At the HSE06 level, monoclinic O4PbRbV (P21/m) shows a computed minimum direct band gap of 4.90 eV, a computed electronic band gap Eg with SOC included of 4.54 eV and a computed Eg^dir (with SOC) of 4.65 eV. At the HSE06 level, tetragonal barium manganese fluoride (BaMnF4) (I4/mcm) shows a computed minimum direct band gap of 4.77 eV. At the HSE06 level, tetragonal RbSn (I41/acd) shows a computed minimum direct band gap of 1.32 eV, a computed electronic band gap Eg with SOC included of 1.23 eV and a computed Eg^dir (with SOC) of 1.30 eV. At the HSE06 level, triclinic C3H10Cu2N14 (P-1) shows a computed minimum direct band gap of 2.57 eV. According to HSE06, triclinic C13H12N4O2S2 (P-1) has a computed minimum direct band gap of 3.91 eV and a computed electronic band gap Eg with SOC included of 3.91 eV. According to HSE06, rhombohedral LiNa3Se8U3 (R-3m) has a computed minimum direct band gap of 2.21 eV. According to GW (G₀W₀@r2SCAN), cubic F6HfV (Fm-3m) has a computed minimum direct band gap of 4.88 eV, a computed electronic band gap Eg with SOC included of 4.82 eV, a quasiparticle weight at the valence band maximum of 0.71 and a spectral weight of the quasiparticle peak at the CBM of 0.87. At the r2SCAN level, trigonal CaH8MgZn2 (P-3) shows a computed minimum direct band gap of 4.06 eV.